{"compound": "gaseous Cr(CO)3", "system": "name: tricarbonylchromium", "method": "ωB97M-V//ωB97X-D3(BJ)", "remark": "a ground state's spin is unsure", "adiabatic electron affinity [eV]": 1.11}
{"compound": "gaseous PtI", "system": "name: platinum monoiodide", "method": "r²SCAN-D4//ωB97X-D3(BJ)", "remark": "not checked against measurements; includes a large, rough spin-orbit shift; this method's vertical and adiabatic electronic energies are in an impossible order, so at least one is poor", "adiabatic electron affinity [eV]": 2.34}
{"compound": "gaseous Mo(CO)", "system": "name: carbonylmolybdenum", "method": "ωB97M-V//ωB97X-D3(BJ)", "remark": "a ground state's spin is unsure; spin-contaminated", "adiabatic electron affinity [eV]": 0.87}
{"compound": "gaseous Co(CO)2(thf)", "system": "name: dicarbonyl(tetrahydrofuran)cobalt", "method": "ωB97M-V//ωB97X-D3(BJ)", "remark": "not checked against measurements; a ground state's spin is unsure", "AEA to a weakly bound anionic complex of fragments [eV]": 0.26}
{"compound": "gaseous Fe(CO)5", "system": "name: pentacarbonyliron", "method": "PBE0-D3(BJ)//ωB97X-D3(BJ)", "remark": "not checked against measurements; the double hybrid and the other functionals disagree; another form is lower in this method", "AEA to a weakly bound anionic complex of fragments [eV]": 0.71}
{"compound": "gaseous BCl2(hmds)", "system": "name: (bis(trimethylsilyl)amino)dichloroborane", "method": "PBE0-D3(BJ)//ωB97X-D3(BJ)", "remark": "not checked against measurements; the ion is at best metastable; a dipole-bound anion wouldn't show in this basis", "adiabatic electron affinity [eV]": 0.13}
{"compound": "gaseous ZrO2", "system": "name: zirconium dioxide", "method": "CCSD(T)//ωB97X-D3(BJ)", "adiabatic electron affinity [eV]": 1.66}
{"compound": "gaseous NbCl3(OiPr)", "system": "name: trichloro(isopropoxo)niobium", "method": "ωB97M-V//ωB97X-D3(BJ)", "remark": "not checked against measurements", "adiabatic electron affinity [eV]": 1.91}